Simulation summary

| compound | case | method | remark | result |
|---|---|---|---|---|
| reaction Ir(Me-amd)(CO)2* → Ir(CO)2* + Me-amd* on Ir(111) precovered with 5.6 NH per nm² | 1.61 nm² cell, Me-amd: N,N'-dimethylacetamidinate | optB88-vdW//rev-vdW-DF2 | the same calculation in rev-vdW-DF2 missed its lab check on clean surfaces' barriers; the layer has a lower arrangement that the search missed; the layer rearranges into a higher form than its reference, and a lower one may exist; the search may have missed a lower arrangement of the layer | activation barrier from the adsorbed reactant 0.38 eV; energy of the transition state relative to the gas-phase reactant -2.06 eV; energy of the transition state less that on the clean surface, both relative to the gas 0.97 eV |
| the reaction HCOOH* → COOH* + H* on Ru(10-15) precovered with 1.2 dmpd per nm² | 1.69 nm² cell, dmpd: 2,4-dimethylpentadienyl | optB88-vdW//rev-vdW-DF2 | the same calculation in rev-vdW-DF2 missed its lab check on clean surfaces' barriers | activation barrier from the adsorbed reactant 0.38 eV; reverse activation barrier from the separately adsorbed products 0.89 eV |
| the reaction RhH(CO)4* → Rh(CO)4* + H* on Rh(111) | - | RPBE//rev-vdW-DF2 | a bond is so stretched that an adsorbate may be little more than its pieces; it probably has a faster way to split | activation barrier from the adsorbed reactant 0.05 eV |
| CH₃OH(ads) → CH₃(ads) + OH(ads) on Cl-covered Mo(110), initial Cl coverage 5.3 atoms nm⁻² | 1.12 nm² cell | RPBE//rev-vdW-DF2 | a structure isn't fully relaxed; a lower path, on which other bonds change too, may exist | activation barrier from the adsorbed reactant 1.40 eV; energy of the transition state relative to the gas-phase reactant 1.44 eV; energy of the transition state less that on the clean surface, both relative to the gas 0.47 eV |